PET-OMAD-S (machine-learned potential) gives the (100) surface of BaPtSi3 [I4mm] (6.6 Å film) a specific surface energy of 0.90 J/m². PBEsol+D3 gives the (110) surface of chalcopyrite CuInS2 [I-42d] (5.9 Å film) (remark: doubtful: it includes the strain energy of another functional's geometry) a specific surface energy of 0.71 J/m². PBEsol gives the (100) surface of WGe2 [I4/mmm] (6.7 Å film) (remark: doubtful: it includes the strain energy of another functional's geometry) a specific surface energy of 2.30 J/m². r2SCAN gives a (0 1 0)-oriented surface of palladium nickel germanide PdNiGe2 [Pmc2_1, orthorhombic] (5.9 Å thick film) (remark: doubtful: it includes the strain energy of another functional's geometry) a specific surface energy of 1.54 J/m². LDA predicts that the (11-20) surface of Ca2SeTe [R-3m] (6.5 Å film) has a specific surface energy of 0.97 J/m². CHGNet 0.3.0+D3(BJ) (machine-learned potential) predicts that a (1 1 0)-oriented surface of BiTaO4 (bismuth tantalate) [I4_1/amd, tetragonal] (10.6 Å thick film) has a specific surface energy of 0.76 J/m². LDA+U gives wolframite-type manganese molybdate(0 0 1) surface (9.9 Å thick film) (remark: not the ground state; doubtful: it includes the strain energy of another functional's geometry) a specific surface energy of 1.30 J/m². PET-OMat-S (machine-learned potential) predicts that the (010) surface of TaWMo [Fmm2] (6.9 Å film) has a specific surface energy of 2.83 J/m².